With scalar-relativistic r2SCAN, we obtain for an isolated system of one neutral carbon atom and one neutral yttrium atom (energetically lowest electronic state obtained) an energy of the highest occupied orbital at an internuclear distance of 0.9 Å of -2.90 eV, an energy of the highest occupied orbital at an internuclear distance of 1 Å of -2.89 eV, an energy of the highest occupied orbital at an internuclear distance of 1.1 Å of -2.58 eV, an energy of the highest occupied orbital at an internuclear distance of 1.2 Å of -3.05 eV, an energy of the highest occupied orbital at an internuclear distance of 1.3 Å of -3.28 eV and an energy of the highest occupied orbital at an internuclear distance of 1.4 Å of -3.37 eV. With scalar-relativistic r2SCAN, we obtain for an isolated pair of neutral Si and Sn atoms (lowest electronic state found) (remark: the basis may hold a barely bound electron too tightly) an energy of the highest occupied orbital at an internuclear distance of 0.45 Å of -0.96 eV. Calculations on an isolated system of one neutral carbon atom and one neutral manganese atom (energetically lowest electronic state obtained) with scalar-relativistic r2SCAN yield an energy of the highest occupied orbital at an internuclear distance of 0.1 Å of -3.55 eV, an energy of the highest occupied orbital at an internuclear distance of 0.125 Å of -3.34 eV, an energy of the highest occupied orbital at an internuclear distance of 0.15 Å of -3.20 eV, an energy of the highest occupied orbital at an internuclear distance of 0.2 Å of -3.05 eV, an energy of the highest occupied orbital at an internuclear distance of 0.25 Å of -2.96 eV and an energy of the highest occupied orbital at an internuclear distance of 0.3 Å of -2.92 eV. Calculations on an isolated pair of neutral He and Sr atoms (lowest electronic state found) with scalar-relativistic r2SCAN yield an energy of the highest occupied orbital at an internuclear distance of 2.2 Å of -3.27 eV, an energy of the highest occupied orbital at an internuclear distance of 2.4 Å of -3.30 eV, an energy of the highest occupied orbital at an internuclear distance of 2.6 Å of -3.34 eV, an energy of the highest occupied orbital at an internuclear distance of 2.8 Å of -3.38 eV, an energy of the highest occupied orbital at an internuclear distance of 3 Å of -3.42 eV and an energy of the highest occupied orbital at an internuclear distance of 3.25 Å of -3.46 eV.